Calculated properties

At the r²SCAN level, KCd(NO2)3 (R3) shows an electron effective mass of 31.00 m_e.
At the r2SCAN+rVV10 level, C24H20N4O4 (P-1) shows an electron effective mass of 3.60 m_e.
According to r2SCAN+U, Sr<sub>2</sub>NiTeO<sub>6</sub> (I4/m, tetragonal) has an electron effective mass of 0.40 m_e.
At the r²SCAN level, LuYSi<sub>2</sub>O<sub>7</sub> (C2, monoclinic) shows an electron effective mass of 0.53 m_e.
According to r²SCAN, Ca<sub>2</sub>PbZrO<sub>6</sub> (R3, rhombohedral) has an electron effective mass of 0.76 m_e.
According to r²SCAN, CaAlH<sub>5</sub> (calcium pentahydridoaluminate) (P2<sub>1</sub>/c, monoclinic) has an electron effective mass of 0.79 m_e.
At the r²SCAN level, Ag<sub>2</sub>Cr<sub>2</sub>TiSe<sub>6</sub> (P-31m, trigonal) shows an electron effective mass of 1.80 m_e.
At the r2SCAN+rVV10 level, C<sub>6</sub>H<sub>4</sub>BCl<sub>3</sub>N<sub>2</sub>Se (C2/m, monoclinic) shows an electron effective mass of 3.40 m_e.
At the r2SCAN+rVV10 level, FrBiSe<sub>2</sub> (R-3m, rhombohedral) shows an electron effective mass of 0.21 m_e.
According to r²SCAN, PbClF (lead chloride fluoride) (Pnma, orthorhombic) has an electron effective mass of 0.70 m_e.
According to r²SCAN, PbHgTc2O8 (R-3m) has an electron effective mass of 1.30 m_e.
At the r²SCAN level, TlAg<sub>5</sub>F<sub>6</sub> (C2/m, monoclinic) shows an electron effective mass of 0.53 m_e.
According to r2SCAN+U, Y<sub>2</sub>MgVO<sub>6</sub> (P2<sub>1</sub>/c, monoclinic) has an electron effective mass of 23.00 m_e.
At the r²SCAN level, CuP<sub>2</sub>O<sub>6</sub> (cupric metaphosphate) (C2/c, monoclinic) shows an electron effective mass of 8.40 m_e.
According to r²SCAN, LuAg(SO<sub>4</sub>)<sub>2</sub> (P2<sub>1</sub>/m, monoclinic) has an electron effective mass of 0.65 m_e.
At the r2SCAN+rVV10 level, Tl<sub>2</sub>SrCeS<sub>4</sub> (P2/m, monoclinic) shows an electron effective mass of 13.00 m_e.